Simulation summary

Formula & Symmetry & Theory & Plasma frequency [eV] & Rms Fermi velocity [×10⁵ m/s] & Resistivity times mean free path [×10⁻¹⁶ Ω m²] & Lowest plasma frequency [eV] & Highest plasma frequency [eV] & Resistivity times mean free path along best axis [×10⁻¹⁶ Ω m²] \\
\hline
MgNi$_{6}$Al$_{3}$ & P2$_{1}$/m & DFT (r2SCAN) & 3.53 & 3.27 & 14.4 & 2.58 & 4.13 & 11.5 \\
Ba$_{8}$Sb$_{5}$S & I$\bar{4}$ & r²SCAN+rVV10 & 1.29 & 1.89 & 62.2 & 1.28 & 1.31 & 60.5 \\
La8As3Se4 & C2/m & r²SCAN+rVV10 & 2.50 & 4.00 & 34.5 & 2.40 & 2.61 & 32.1 \\
Ag$_{2}$Zn$_{3}$ & C2/m & DFT (r2SCAN) & 8.05 & 13.1 & 10.5 & 7.65 & 8.34 & 9.75 \\
YMo$_{2}$Si$_{2}$C & P4/mmm & DFT (r2SCAN) & 3.94 & 4.44 & 14.8 & 3.76 & 4.03 & 14.5 \\
Sc2PdPtGa4 & Amm2 & DFT (r2SCAN) & 4.23 & 5.58 & 16.0 & 3.75 & 4.88 & 12.0 \\
SnTaTe$_{2}$ & P$\bar{6}$m2 & r²SCAN+rVV10 & 3.42 & 4.52 & 23.8 & 1.83 & 3.98 & 18.2 \\
TiNbSnC & P6$_{3}$mc & DFT (r2SCAN) & 4.72 & 4.57 & 12.0 & 2.92 & 5.40 & 9.25 \\
V$_{12}$WSn$_{3}$ & Pmmm & DFT (r2SCAN) & 1.87 & 1.36 & 20.8 & 1.75 & 1.98 & 18.9 \\
InGa$_{5}$Sn & P4/mmm & DFT (r2SCAN) & 8.73 & 12.4 & 8.38 & 8.65 & 8.77 & 8.34 \\
Hf$_{4}$InGeC$_{2}$ & P$\bar{6}$m2 & DFT (r2SCAN) & 4.21 & 5.77 & 16.9 & 2.97 & 4.70 & 14.2 \\
NiRu2Ga3 & Cmmm & DFT (r2SCAN) & 4.73 & 7.14 & 16.2 & 4.08 & 5.27 & 13.4 \\